{"formula": "anatase TiO₂ co-doped with 1 Lu substituting for Ti and 1 interstitial H per 8 formula units", "case": "lowest-energy configuration found, relaxed at zero stress, space group Cm, ideal anatase axes a ≤ b, single domain, clamped, 0 K", "xc": "r2SCAN+rVV10 with PBEsol's Born charges and ε∞", "remark": "this method missed its lab check; the cell is polar, so this may be a frozen ferroelectric's response", "secant permittivity along b between ±1 MV/cm": 65.2, "P_ind along b (E = 1 MV/cm, stiffer sense) [μC cm⁻²]": 5.46, "energy-storage density W at E = 1 MV/cm (E ∥ b, stiffer polarity) [J/cm³]": 2.53, "induced polarisation along the b axis at 1 MV/cm (softer polarity) [μC cm⁻²]": 5.91, "ESD at 1 MV/cm along b (softer bias polarity) [J/cm³]": 2.76}
{"formula": "splitting of an adsorbed C₂H₂ molecule into 2 CH adspecies on Al/Co-terminated CoAl(110)", "xc": "RPBE//rev-vdW-DF2", "energy barrier for the surface reaction from the adsorbed initial state [eV]": 1.63, "saddle-point energy with respect to the gaseous reactant [eV]": -0.68}
{"formula": "amorphous SiO₂ with an OH coverage of 4.1 nm⁻²", "case": "etch step (*O)SiF3 + HF(g) → *OH + SiF4(g) (HF breaking the last Si-O back bond, with a neighbouring group of the surface as the proton's relay; once the site has reacted with 1 HF), initial bond lengths at one Si site: Si–F 1.56, 1.57, 1.57 Å, Si–O 1.59 Å, cell area 1.45 nm²", "xc": "ωB97M-V//r2SCAN+rVV10 with a CCSD(T) cluster correction", "remark": "r2SCAN+rVV10 missed its lab check on barriers; a higher saddle may lie on the way; a lower path may exist; one patch of a glass that a learned potential made; one site of one small amorphous model; the saddle covers only a later part of the step; the surface is metastable, as it has a lower form", "intrinsic activation energy (relative to the adsorbed reactant) [eV]": 2.61, "transition-state energy relative to the separated reactants [eV]": 1.94}
{"formula": "gas-phase reaction IrF → Ir + F", "xc": "a collision-limit estimate on PBE0-D3(BJ)", "remark": "not checked against measurements; spin-orbit coupling is treated only roughly", "upper bound on log10(k∞/s⁻¹) at 200 °C": -25.0, "upper bound on log10(k∞/s⁻¹) at 300 °C": -18.0, "upper bound on log10(k∞/s⁻¹) at 400 °C": -13.0}
{"formula": "monoclinic (P21/c) HfO2 with Al on 18.8% of the cation sites and compensating vacancies on 4.69% of the O sites", "case": "stress-free, one quasi-random Hf26Al6O61 cell", "xc": "r2SCAN+rVV10", "effective coordination of Al atoms": 5.0, "average length of bonds to Al [Å]": 1.891, "effective coordination of Hf atoms": 6.4, "average length of bonds to Hf [Å]": 2.107, "effective coordination of O atoms": 3.1, "average length of bonds to O [Å]": 2.058}
{"formula": "hafnium orthosilicate", "sg": "I4₁/amd", "case": "V_O–N_O center, charge 0, spin 1/2, about Cs symmetry, nucleus: Hf with 7 O at 2.04 to 2.23 Å, 3.71 Å from the atom with the most spin", "xc": "hybrid DFT (HSE06)", "remark": "this charge is never the stable one; the isotropic part lacks core polarization", "¹⁷⁷Hf principal hyperfine coupling constant (smallest in magnitude) [MHz]": 38.6, "intermediate-magnitude principal value of the ¹⁷⁷Hf hyperfine tensor [MHz]": 40.9, "principal component of A(¹⁷⁷Hf) with the largest absolute value [MHz]": 57.5}
{"formula": "Ti2Rh", "sg": "I4/mmm", "case": "r2SCAN structure", "xc": "LAK + Boltzmann transport with a constant mean free path", "remark": "the same calculation in r2SCAN missed its lab check", "nH(295 K) from the magnitude of the mean Hall coefficient [×10²² cm⁻³]": 7.75, "μH/λ at 295 K (mean free path λ in nm) [cm² V⁻¹ s⁻¹]": 0.525}
{"formula": "HCOO adsorbed on Mo(321)", "xc": "optB88-vdW//rev-vdW-DF2", "remark": "the same calculation in rev-vdW-DF2 missed its lab check", "formation energy E_f with respect to gaseous H₂O, CH₄ and H₂ [eV]": -0.59}
{"formula": "amorphous In-Ga-Zn-O (In:Ga:Zn = 1:3:2)", "case": "In atom (bonded to 6 O at 2.10 to 2.40 Å), pristine structure from quench run 3", "xc": "r2SCAN with semicore states", "remark": "such values missed their lab check, which had only other elements; a learned potential made the glass", "¹¹⁵In NQCC (C_Q) [MHz]": -186}
{"formula": "amorphous GaZnO_x (Ga/Zn = 5/1)", "case": "O atom (bonded to 3 Ga; 2.41 Å from the defect) at an O vacancy holding one H (charge -1; as H on metal; the missing O was bonded to 3 Ga; nearest metals Ga at 1.6 Å, Ga at 1.8 Å, Ga at 2.1 Å, Ga at 3.4 Å and Ga at 3.4 Å)", "xc": "DFT (r2SCAN)", "remark": "not checked against measurements; a learned potential made the glass; metals trap two of the electrons, and in HSE06 such forms are almost never as stable as charge +1; without the cell's charged background, about 0.2 eV higher per unit of positive charge; with the core hole its sign may differ", "O 1s XPS binding energy shift (initial-state approximation) referenced to the mean of all O sites in the defect-free film [eV]": -0.58, "initial-state O 1s core-level shift (CLS) from the same atom's binding energy in the pristine structure [eV]": -0.48}
{"formula": "clean (110) surface of tungsten", "case": "N atom (bonded to 4 W of the surface) of adsorbed atomic N, coverage = 0.88/nm2", "xc": "r2SCAN on r2SCAN+rVV10 geometries", "Q_Bader of N (ground state) [e]": -1.33, "final-state partial charge on N from Bader analysis, including the charge of the core hole [e]": -1.20, "Bader electrons gained by the adsorbate upon core-hole creation (overestimates the charge transfer)": 0.87}
{"formula": "the aqueous cleavage of the In-P bond of In(OH)2(H2O)-PH2 (a cluster model of InP) by HF", "case": "no further explicit waters, etchant at 1 mol/L, a path on which the metal first binds the new group", "xc": "ωB97M-V/SMD//B3LYP-D4", "remark": "this method missed its lab check; the metal has fewer neighbors than in many solids, so may react far more easily than its film; the metal may hold too few waters; ωB97M-V's barriers on metals are below measured ones", "Gibbs free energy barrier at 25 °C (largest rise from the reactants or any preceding minimum, including off-path minima) [kJ mol⁻¹]": 105.1, "log10 of the Eyring rate constant per bond (s⁻¹) at 25 °C and 1 M etchant": -5.6}
{"formula": "InPd₂", "sg": "Pnma", "case": "lattice parameters b < a < c", "xc": "DFT (r2SCAN)", "cell parameter a [Å]": 5.661, "lattice parameter b [Å]": 4.228, "c-axis length [Å]": 8.286}
{"formula": "gaseous PFCl2⁺", "case": "doublet, cation of: dichlorofluorophosphine", "xc": "ωB97X-D3(BJ)", "P–F separation [Å]": 1.526, "distance between the central P atom and a coordinating Cl atom [Å]": 1.931, "angle subtended at P by two Cl atoms [°]": 114, "Cl–P–F valence angle [°]": 109}
{"formula": "AlH₂F/Rh(111)", "xc": "rev-vdW-DF2", "remark": "this method missed its lab check on binding energies; a bond is so stretched that an adsorbate may be little more than its pieces", "harmonic Gibbs free energy of adsorption at 10 Pa and 200 °C [eV]": -2.36, "harmonic Gibbs free energy of adsorption at 10 Pa and 300 °C [eV]": -2.11, "harmonic Gibbs free energy of adsorption at 10 Pa and 400 °C [eV]": -1.88}
{"formula": "gaseous RuI4", "xc": "ωB97M-V//PBE0-D3(BJ)", "energy of the quintet relative to the singlet [kJ/mol]": 41.6, "energy of the triplet relative to the singlet [kJ mol⁻¹]": 31.2}
{"formula": "[Co(C₂H₃N₃)(H₂O)₅]³⁺ in aqueous solution", "case": "octahedral, singlet, ligand bound by 1 ring N, protonated at ring N; ligand, in any protonation state: 1,2,4-triazole", "xc": "B3LYP-D4/C-PCM with no outer waters", "internuclear distance between the most positively charged H and the O bonded to it [Å]": 0.975, "zero-point energy (ZPE) [kJ mol⁻¹]": 510.4, "CN(Co)": 6}
{"formula": "the gas-phase dissociation SnCl2(NH2)2 → SnCl2(NH2) + NH2", "xc": "r2SCAN-D4//ωB97X-D3(BJ)", "remark": "not checked against measurements", "bond dissociation energy D_0 [eV]": 2.74}
{"formula": "single gas-phase pair of neutral Zn and Y atoms", "case": "lowest electronic state obtained, classical binary collision, repulsive part of the potential only, energy in the centre-of-mass frame", "xc": "scalar-relativistic CCSD(T)", "remark": "not checked against measurements; less sure, as one determinant describes the pair poorly", "momentum-transfer cross section at 100 eV [Å²]": 4.11, "momentum-transfer cross section at 300 eV [Å²]": 2.50, "momentum-transfer cross section at 1000 eV [Å²]": 1.39, "momentum-transfer cross section at 3000 eV [Å²]": 0.740}
{"formula": "InGaZnO₄ (amorphous, low density, 5.24 g/cm³)", "case": "O atom (bonded to 1 In, 2 Ga and 1 Zn; 2.98 Å from the defect) at an O vacancy (charge 0; the missing O was bonded to 1 In, 1 Ga and 1 Zn; nearest metals Ga at 1.5 Å, In at 1.9 Å, Zn at 3.0 Å, Zn at 3.4 Å and Zn at 3.7 Å)", "xc": "DFT (r2SCAN)", "remark": "such values missed their lab check; a learned potential made the glass", "¹⁷O QCC (C_Q) [MHz]": 3.42, "electric-field-gradient (EFG) asymmetry η": 0.81}
{"formula": "the gas-phase dissociative electron attachment e⁻ + MoCl(OMe) → MoCl + OCH3⁻", "xc": "r2SCAN-D4//ωB97X-D3(BJ)", "remark": "not checked against measurements", "thermochemical threshold Eth(0 K) [eV]": 2.07}
{"formula": "wurtzite Ga₀.₇₅Sc₀.₂₅N containing 16.7 at.% boron relative to total cations", "case": "zero pressure, one Ga₂₈Sc₁₂B₈N₄₈ SQS, single-domain state", "xc": "DFT-PBEsol", "remark": "not checked against measurements", "piezoelectric tensor element e33 [C/m²]": 1.51, "piezoelectric tensor element e31 [C/m²]": -0.62, "piezoelectric tensor element e15 [C/m²]": -0.24, "e31,f [C/m²]": -1.33}
{"formula": "O vacancy in a stack of amorphous HfO2 and amorphous SiO2 between TiN(001) electrodes with 1.7 more O per nm²", "case": "9.0 Å from the electrode's outer plane at interface 2 (with the amorphous SiO2) and 1.8 Å from the boundary between the oxides, in the amorphous SiO2, at a site bonded to 2 Si, 8.6×10¹³ per cm²", "xc": "DFT (r2SCAN)", "remark": "one site in one model; only metastable here; not checked against measurements", "defect formation energy, EF set by the metal electrode, μ from the total energy of the O₂ molecule [eV]": 5.81, "O scavenging energy with the electrode interior taking up this site's O interstitially (negative = energy gain) [eV]": 7.34, "oxygen scavenging energy of this site, with the O filling an existing N vacancy of the electrode (negative = favorable) [eV]": 1.23, "interface segregation energy of O from this site, nearer interface (negative if favourable) [eV]": 3.26}
{"formula": "gas-phase reaction Si(CH3)3(NHSi(CH3)3) + SiF(OH)(OSiH3)2 → Si(CH3)3(OSiF(OSiH3)2) + Si(CH3)3(NH2)", "case": "second reactant: a molecular model of a silanol beside a fluoride; surface modeled: silica", "xc": "transition-state theory with Eckart tunneling on ωB97M-V//ωB97X-D3(BJ)", "remark": "not checked against measurements", "decadic logarithm of the fraction of reactive collisions in the infinite-pressure limit at 100 °C": -16.2, "decadic logarithm of the fraction of reactive collisions in the infinite-pressure limit at 200 °C": -14.7, "decadic logarithm of the fraction of reactive collisions in the infinite-pressure limit at 300 °C": -13.8, "decadic logarithm of the fraction of reactive collisions in the infinite-pressure limit at 400 °C": -13.1}
{"formula": "(111) face of bare copper", "case": "ordered monolayer of the alcohol C4H10O (R-OH → RO* + ½ H2, R = butyl), packing density 5.21 molecules/nm², 2 per supercell", "xc": "rev-vdW-DF2", "remark": "not checked against measurements", "SAM formation energy per molecule vs the unfunctionalized surface and gas-phase precursor (negative if exothermic) [eV]": -0.42, "reaction energy per unit area relative to the uncoated surface and gas-phase molecules (negative = favorable) [eV/nm²]": -2.2, "substrate workfunction (WF) before SAM deposition [eV]": 5.07}
{"formula": "thallium monosulfide", "sg": "R3̄m", "case": "cell and coordinates from the r²SCAN meta-GGA", "xc": "DFT (r2SCAN)", "remark": "without dispersion, so weakly bound layers or chains may lie too far apart; its Fermi surface is small, so slight doping could change this greatly; it has a gap, or nearly one, in some functional, so may be no metal", "resistivity–mean free path product for transport along a, constant-λ approximation [×10⁻¹⁶ Ω m²]": 570, "resistivity–mean free path product for transport along c, constant-λ approximation [×10⁻¹⁶ Ω m²]": 161, "ρ·λ (constant-MFP model, with ρ taken as 3/Tr σ) [×10⁻¹⁶ Ω m²]": 308}
{"formula": "ThCr2Si2-type As₂LaPd₂", "case": "cell and coordinates from the r²SCAN meta-GGA", "xc": "DFT (r2SCAN)", "resistivity–mean free path product for transport along a, constant-λ approximation [×10⁻¹⁶ Ω m²]": 22.0, "resistivity–mean free path product for transport along c, constant-λ approximation [×10⁻¹⁶ Ω m²]": 14.6, "ρ·λ (constant-MFP model, with ρ taken as 3/Tr σ) [×10⁻¹⁶ Ω m²]": 18.9}
{"formula": "Si0.5Ge0.5(100)-(2×1), with one H on each dimer atom", "case": "band of the symmetric N-C stretch of CH3 bonded to N (mixed with the rock of CH3 bonded to N; 3 modes per cell) at the reacting site after the step Si-H* + Hf(NMe2)4 → Si-Hf(NMe2)3* + HNMe2, 1.2 nm² cell", "xc": "r2SCAN+rVV10", "remark": "one random arrangement of the alloy; the product may have lower forms", "harmonic freq. (intensity-weighted avg.) [cm^-1]": 959, "harmonic vibrational frequency upon H-to-D isotopic substitution [cm^-1]": 831}
{"formula": "CH₃NCH₂ on Si/Ti-terminated Ti₅Si₃(0001)", "xc": "RPBE//rev-vdW-DF2", "remark": "the same calculation in rev-vdW-DF2 missed its lab check; its magnetic state may differ from rev-vdW-DF2's; the program warned about an electronic state", "chemisorption or physisorption energy (negative if bound) [eV]": -1.59, "formation energy E_f with respect to gaseous CH₄, NH₃ and H₂ [eV]": 1.73}
{"formula": "Ru(Me-amd)2(CO)2 adsorbed on Ru(0001) precovered with 5.0 H per nm²", "case": "1.59 nm² cell, Me-amd: N,N'-dimethylacetamidinate", "xc": "rev-vdW-DF2", "remark": "this method missed its lab check on clean surfaces; the search may have missed a lower arrangement of the layer", "chemisorption or physisorption energy (negative if bound) [eV]": -3.62, "change in adsorption energy relative to the clean surface (positive = weaker binding) [eV]": 0.02}
{"formula": "one N atom replacing one O atom in amorphous In-Ga-Zn oxide (In:Ga:Zn atomic ratio 1:1:4)", "case": "EF = E_CBM, μ referenced to ½N₂ and ½O₂", "xc": "DD-PBE0", "remark": "a learned potential made the glass; not checked against measurements, and a related check on crystals missed", "standard deviation of the site-dependent formation energy for the charge state q = +1 [eV]": 0.35, "standard deviation of the site-dependent formation energy for the charge state q = -1 [eV]": 0.34}
{"formula": "wet-etch step in which aqueous H₃PO₄ breaks the In-N bond of [In(OH)₃-NH₂]⁻ (model cluster for InN at high pH)", "case": "3 additional explicit waters, etchant concentration 1 mol/L, via initial coordination of the entering group to the metal", "xc": "PBE0-D3(BJ)/SMD//B3LYP-D4", "remark": "this method missed its lab check; the change with temperature is unreliable; the metal has fewer neighbors than in many solids, so may react far more easily than its film; the metal may hold too few waters; ωB97M-V's barriers on metals are below measured ones", "log10 of the Eyring rate constant per bond (s⁻¹) at 80 °C and 1 M etchant": 5.7, "log10 of the Eyring rate constant per bond (s⁻¹) at 160 °C and 1 M etchant": 7.1}